Within r²SCAN, an In atom (bonded to 5 O at 2.09 to 2.29 Å) in amorphous 3:1:1 indium-gallium-zinc oxide (defect-free, melt-quenched sample 6) (remark: such values missed their lab check, which had only other elements; a learned potential made the glass) is found to have a quadrupole coupling C_Q of ¹¹⁵In of 276 MHz and a field-gradient asymmetry η of 0.64.
Within HSE06 ΔSCF on r²SCAN geometries, an O atom (neighbours Ga at 1.83 Å (which has 4 O), In at 2.10 Å (6 O), In at 2.13 Å (6 O); 2.52 Å from the defect) at interstitial H (charge -1; as H on metal; nearest metals Ga at 1.7 Å, Zn at 1.7 Å, Ga at 2.4 Å, In at 2.9 Å and In at 2.9 Å) in amorphous 3:2:1 indium-gallium-zinc oxide (remark: not checked against measurements; a learned potential made the glass; usually not the lowest form at this charge; without the cell's charged background, about 0.2 eV higher per unit of positive charge) is found to have a core-level O 1s binding-energy shift (relative to its element's mean in the defect-free film) of -0.13 eV.